Calculated properties

Task: estimate the r2SCAN meta-GGA result for VInO4 (I41/amd).
Answer: density 5.20 g/cm³, energy above competing phases 61 meV/atom and cohesive energy 5.29 eV/atom
Experimentally, VInO4 (phase not stated) has a density of 4.61 g/cm³ (crystalline phase).

Q: What does r2SCAN+rVV10 give for Be2AsBr (I-42d)?
A: The density is 3.88 g/cm³, the energy above competing phases is 117 meV/atom and the cohesive energy is 3.51 eV/atom.

Q: What does r2SCAN+rVV10 give for NbSbO5 (Cc)?
A: The density is 6.00 g/cm³, the energy above competing phases is 6 meV/atom and the cohesive energy is 5.64 eV/atom.

Task: estimate the r2SCAN meta-GGA result for CdCu2Si3Se8 (C2).
Answer: density 4.73 g/cm³, energy above competing phases 55 meV/atom and cohesive energy 3.52 eV/atom